Computed values

Sc on Hf's site near the interface of monoclinic HfO2(001) on amorphous SiO2 (1.1 Å into monoclinic HfO$_{2}$ from interface 2, site bonded to 7 O) was studied in r2SCAN (remark: one site in one model; a metastable level in HSE06; the same calculation in HSE06 missed its lab check), where its transition level above valence band of monoclinic HfO2 (0/-1) equals 0.66 eV.